{"compound": "near-interfacial V_O defect with one H atom added, a-Al2O3 on a-In3GaZn2O8", "system": "0.4 Å from interface 1 on the amorphous Al2O3 side", "method": "TASK", "remark": "one site in one model; one charge is only metastable; the passivant doesn't stay bonded at the defect; includes a wider rearrangement of the stack; its depth differs with its charge; the same calculation in HSE06 missed its lab check", "+3/+1 CTL referenced to the VBM of amorphous In3GaZn2O8 [eV]": 2.23}
{"compound": "otherwise clean Si0.25Ge0.75(001)-2×1, strained to the lattice of Si (−3.0%)", "system": "reaction H* + H* → H2(g) (recombinative desorption) at the two atoms of one dimer (Si-H and Si-H), 2.36 nm² cell", "method": "rev-vdW-DF2//r²SCAN+rVV10", "remark": "r2SCAN+rVV10 missed its lab check on barriers; one random arrangement of the alloy", "activation energy Ea [eV]": 2.26, "backward barrier from the adsorbed products [eV]": 0.68}